First-principles data

We ran SOGGA on V$_2$CrPd (Ama2) (remark: doubtful) and found that its enthalpy of formation is -0.05 eV atom⁻¹.
When a neutral vacancy on the F sublattice (site 3 of 3) in Pd$_2$InF$_8$ (C2/m) (relative to the pure elements, supercell of 33 atoms) is calculated with r²SCAN, the formation energy is 2.97 eV.